First-principles data

crystal  symmetry  case  theory  result
Al4Zr2C5  R-3m  P substituting for C (next to 5 Al), 20% P  rVV10  density of states within about 0.4 eV of the Fermi level 0.138 states/eV per atom
Nb₁₄WFe  P4/mmm  neutral missing niobium atom (V(Nb)) (site 4 of 5), 32-atom host supercell  HISS  density of states within about 0.4 eV of the Fermi level 0.795 states/eV per atom; spin polarisation near the Fermi level -1.05 %; largest spin moment on one atom 3.157 μB
ScCo₄Sn₂Ge₄  I4̄2m  (001) facet, 8.3-Å-thick slab  HSE06  calculated band gap 0.00 eV
Ti₂NiAl₃  -  (10-10) film, around 9 Å in thickness, indices relative to the ordered structure's axes  r2SCAN  net magnetic moment 0.42 μB/atom